Hf1 N2 Nb1 (No. 57), neutral Nb-on-Hf antisite defect (NbHf), 32-atom host supercell
functional: HSE
density of states within about 0.4 eV of the Fermi level: 0.241 states/eV per atom

La2 Pt1 Se1 (No. 166)
functional: HSEsol
density of states within about 0.4 eV of the Fermi level: 0.553 states/eV per atom

Cu1 Pd1 Zn2 (No. 123), neutral Pd-site vacancy (VPd), 32-atom host supercell
functional: rev-vdW-DF2
density of states within about 0.4 eV of the Fermi level: 0.317 states/eV per atom

Rh4 Si1 Sn1 Zn2 (No. 123), Sb substitutional on Sn (SbSn), 1 of 4 replaced
functional: EV93
density of states within about 0.4 eV of the Fermi level: 0.325 states/eV per atom

Cu4 Pd1 Sb1 (No. 216), neutral interstitial N (N(i)), 24-atom host supercell
functional: HSE
density of states within about 0.4 eV of the Fermi level: 0.237 states/eV per atom

Bi8 Ni3 Pd1 Pt4 (No. 164)
functional: r²SCAN
density of states within about 0.4 eV of the Fermi level: 0.527 states/eV per atom
energy of mixing from NiPtBi2 and PdPtBi2 in the P-3m1 structure: 8.014 meV/atom

FeB-type TiSi
functional: GGA-PBEsol
density of states within about 0.4 eV of the Fermi level: 0.399 states/eV per atom

La3ZrSb5 (P63/mcm), neutral Sb vacancy (7-fold site), 36-atom cell
functional: r²SCAN
density of states within about 0.4 eV of the Fermi level: 0.288 states/eV per atom